DFT results

- La2InGa (P4/mmm, tetragonal): SCAN+rVV10 E_f -0.67 eV/atom
- Mg2Cd3Te5 (I-4m2), +2.4% uniaxial strain along [100]: WC cell volume per atom 33.9 Å³/atom
- Ag2CdSiSeTe3 (Cm, monoclinic): HSE06 shortest bond length from Si to its first coordination sphere 2.301 angstrom, longest Si–X distance (X = first-shell neighbor) 2.536 angstrom
- Fe6InSi (P4/mmm, tetragonal): GGA-PBEsol bulk modulus K 196 GPa